formula  system  functional  remark  reaction energy per H for filling the vacancy from H2 gas (negative = favorable), charge state 0 when empty and +1 when filled, Fermi level at the CBM [eV]  reaction energy per H for filling the vacancy from H2 gas (negative = favorable), charge state +2 when empty and +1 when filled, Fermi level at the CBM [eV]
an O vacancy holding one H in amorphous In-Si oxide (In:Si = 5:1)  mean over sites  HISS  a learned potential made the glass; not checked against measurements  -0.57  -0.54